Calculated properties

When an In atom (neighbours O at 2.05, 2.14, 2.15, 2.15 and 2.31 Å; nearest metal Zn at 2.97 Å; 2.11 Å from the defect) with the most spin in its sphere at an O vacancy with one H 2.5 Å away (charge 0; as H on metal; the missing O was bonded to 3 In; the metals nearest to the vacant site are In at 2.1 Å, In at 2.1 Å, In at 2.2 Å, Zn at 2.9 Å and Ga at 3.5 Å) in amorphous InGaZnO4 quenched at 3 K/ps is calculated with r2SCAN meta-GGA (remark: a learned potential made the glass; it may ionize in a larger cell; this form is never the stable one in HSE06), the net s spin on the atom (in its PAW sphere) is 0.038 electrons, the net p spin on the atom (in its PAW sphere) is 0.034 electrons and the net d spin on the atom (in its PAW sphere) is 0.011 electrons.
We ran r2SCAN meta-GGA on a Ga atom (neighbours O at 1.87, 1.89, 1.98 and 2.30 Å; nearest metal Ga at 3.13 Å; 1.72 Å from the defect) with the most spin in its sphere at an O vacancy (charge +1; the missing O was bonded to 2 Ga and 1 Zn; nearest metals Ga at 1.7 Å, Ga at 2.5 Å, Zn at 2.6 Å, Ga at 2.9 Å and Ga at 3.5 Å) in amorphous In-Ga-Zn oxide (In:Ga:Zn = 1:4:1) (remark: a learned potential made the glass; it may ionize in a larger cell; this form is never the stable one in HSE06) and found that its net s spin on the atom (in its PAW sphere) is 0.169 electrons, its net p spin on the atom (in its PAW sphere) is 0.102 electrons and its net d spin on the atom (in its PAW sphere) is 0.000 electrons.